First-principles data

Task: estimate the DFT-r2SCAN result for orthorhombic S5Sm2Zr (Pnma).
Answer: one-dimensional r.m.s. amplitude of vibration of samarium atoms at 0 K 0.034 angstrom, one-dimensional r.m.s. amplitude of vibration of zirconium atoms at 0 K 0.037 angstrom and one-dimensional r.m.s. amplitude of vibration of sulfur atoms at 0 K 0.049 angstrom

Q: What does DFT-r2SCAN give for orthorhombic Ba2Si (dibarium silicide) (Pnma)?
A: The vibrational contribution to the free energy at 50 K is 17 meV per atom, the vibrational contribution to the free energy at 100 K is 8 meV per atom, the vibrational contribution to the free energy at 200 K is -24 meV per atom, the vibrational contribution to the free energy at 298 K is -67 meV per atom, the vibrational contribution to the free energy at 600 K is -245 meV per atom and the vibrational contribution to the free energy at 1000 K is -541 meV per atom.